DFT results

According to DFT-HSE06, a vacancy–fluorine defect pair (V_{Si}–F_{i}) in silicon-I (charge 0, spin 1/2, about Cs symmetry, nucleus: Si with 4 Si at 2.35 to 2.36 Å, 5.82 Å from the atom with the most spin) (remark: the isotropic part lacks core polarization) has a ²⁹Si isotropic hyperfine coupling constant of -20.3 MHz and a b(²⁹Si) (A∥ = a + 2b) of -2.11 MHz.

At the DD-PBE0 on HSE06 geometries level, a fluorine–nitrogen defect pair (F_{C}–N_{i}) in 4H-silicon carbide (P63mc) (4H polytype, charge +1, spin 1/2, on the hexagonal site of C, about Cs symmetry, nucleus: Si with 3 C at 1.85 to 1.89 Å and 1 N at 1.86 Å, 1.86 Å from the atom with the most spin, mean of 2 alike) (remark: a lower, rearranged state exists; the isotropic part lacks core polarization) shows a ²⁹Si isotropic hyperfine coupling constant of 0.91 MHz and a b(²⁹Si) (A∥ = a + 2b) of -0.74 MHz.

According to r2SCAN on HSE06 geometries, chromium on the silicon site in β-silicon nitride (charge 0, spin 1, about Cs symmetry, nucleus: Si with 4 N at 1.73 Å, 3.04 Å from the atom with the most spin) (remark: the isotropic part lacks core polarization) has a ²⁹Si isotropic hyperfine coupling constant of -6.64 MHz and a b(²⁹Si) (A∥ = a + 2b) of -0.85 MHz.